Within PBE, Sc₃Ni₂Al₃ (Cmcm) is found to have a volume of 18 Å³ per atom.
Nd4Cu3MoO12 (Pmn21) was studied in r2SCAN, where its volume equals 14 Å³ per atom.